Calculated properties

Q: What does r2SCAN+rVV10 give for ZrGeSe3S [Cmc21] (at 600 K)?
A: The median group velocity vg of the heat carriers in the most thermally resistive direction is 1.2 km s⁻¹ and the median phonon lifetime (heat-carrying modes, minimum-κ direction) is 39 ps.

Task: estimate the r2SCAN+rVV10 result for orthorhombic Sr₃ScP₃ [Pnma, no. 62] (for T = 300 K).
Answer: median group velocity vg of the heat carriers in the most thermally resistive direction 1.5 km s⁻¹ and median phonon lifetime (heat-carrying modes, minimum-κ direction) 12 ps

Task: estimate the r2SCAN+rVV10 result for BiMgO2F [P4mm] (at 300 K).
Answer: median group velocity vg of the heat carriers in the most thermally resistive direction 1.6 km s⁻¹ and median phonon lifetime (heat-carrying modes, minimum-κ direction) 51 ps

Task: estimate the r2SCAN meta-GGA result for AgPt2Se3 [P-3m1] (at 300 K).
Answer: κ-weighted median phonon group velocity for transport along the most conductive direction 1.3 km s⁻¹ and median τ of heat-carrying phonons along the κ_max direction 10 ps

Q: What does r2SCAN+rVV10 give for orthorhombic CsLiHgS₂ [Cmme, no. 67] (for T = 300 K)?
A: The κ-weighted median phonon group velocity for transport along the most conductive direction is 1.2 km s⁻¹ and the median τ of heat-carrying phonons along the κ_max direction is 8.0 ps.

Task: estimate the r2SCAN meta-GGA result for triclinic AgPdF₆ [P1̄, no. 2] (for T = 300 K).
Answer: κ-weighted median phonon group velocity for transport along the most conductive direction 1.8 km s⁻¹ and median τ of heat-carrying phonons along the κ_max direction 4.2 ps

Task: estimate the r2SCAN+rVV10 result for P-gold(I) bromide (for T = 300 K).
Answer: κ-weighted median phonon group velocity for transport along the most conductive direction 0.83 km s⁻¹ and median τ of heat-carrying phonons along the κ_max direction 2.6 ps

Q: What does r2SCAN+rVV10 give for hexagonal CsAs₄O₆I [P6/mmm, no. 191] (for T = 300 K)?
A: The median group velocity vg of the heat carriers in the most thermally resistive direction is 1.4 km s⁻¹ and the median phonon lifetime (heat-carrying modes, minimum-κ direction) is 15 ps.

Task: estimate the r2SCAN+rVV10 result for Bi2OSe2 [Cmc21] (at 300 K).
Answer: median group velocity vg of the heat carriers in the most thermally resistive direction 1.1 km s⁻¹ and median phonon lifetime (heat-carrying modes, minimum-κ direction) 11 ps

Task: estimate the r2SCAN+rVV10 result for tetragonal Hf₃Te₂ [I4/mmm, no. 139] (for T = 300 K).
Answer: κ-weighted median phonon group velocity for transport along the most conductive direction 1.7 km s⁻¹ and median τ of heat-carrying phonons along the κ_max direction 16 ps

Q: What does r2SCAN+U give for monoclinic Co₃(C₂O₄)(SeO₃)₂ [C2/m, no. 12] (for T = 300 K)?
A: The κ-weighted median phonon group velocity for transport along the most conductive direction is 2.2 km s⁻¹ and the median τ of heat-carrying phonons along the κ_max direction is 7.4 ps.

Task: estimate the r2SCAN meta-GGA result for orthorhombic Ca₃AlAs₃ [Pnma, no. 62] (for T = 300 K).
Answer: median group velocity vg of the heat carriers in the most thermally resistive direction 2.1 km s⁻¹ and median phonon lifetime (heat-carrying modes, minimum-κ direction) 8.7 ps